Crystal & Case & Functional & Remark & log10 θ$_{mol}$,eq (fractional, non-reactive) at 250 °C \\
\hline
a-SiO$_2$ slab with 4.1 surface OH per nm² & bis(tert-butylimido)bis(dimethylamido)molybdenum adsorbed on a full inhibitor layer of acetic acid (bound by AcOH + OH* → C2H3O2* + H2O; 3.4 per nm²), 1.45 nm² surface unit cell, gas-phase pressure of 10 Pa & transition-state theory on optB88-vdW//r²SCAN+rVV10 & not checked against measurements; one patch of a glass that a learned potential made; the slab has a lower form; with estimated vibrations & -5.3 \\
amorphous Si3N4 with 4.3 NH2 and 4.3 NH per nm² & Si3H8 adsorbed, 1.16 nm² cell, gas at 10 Pa & transition-state theory on ωB97M-V//r²SCAN+rVV10 & not checked against measurements; one patch of a glass that a learned potential made; the slab has a lower form & -7.0 \\